First-principles data

[DFT-r2SCAN] BaB₂O₄ (Pbcn, orthorhombic): elastic constant (C44) = 13.1 GPa, elastic constant (C55) = 14.8 GPa, elastic constant (C66) = 68.0 GPa
[DFT-r2SCAN] CaGa₂O₄ (Pna2₁, orthorhombic): elastic constant (C44) = 29.1 GPa, elastic constant (C55) = 52.1 GPa, elastic constant (C66) = 36.2 GPa
[DFT-r2SCAN] Ca₄Cu₃Ag (Pmm2, orthorhombic): elastic constant (C11) = 53.8 GPa, elastic constant (C12) = 31.7 GPa, elastic constant (C13) = 28.5 GPa, elastic constant (C22) = 66.9 GPa, elastic constant (C23) = 30.7 GPa, elastic constant (C33) = 57.7 GPa
[DFT-r2SCAN] La₂GeO₂S₃ (Pnma, orthorhombic): elastic constant (C11) = 156 GPa, elastic constant (C12) = 45.8 GPa, elastic constant (C13) = 31.4 GPa, elastic constant (C22) = 121 GPa, elastic constant (C23) = 46.5 GPa, elastic constant (C33) = 133 GPa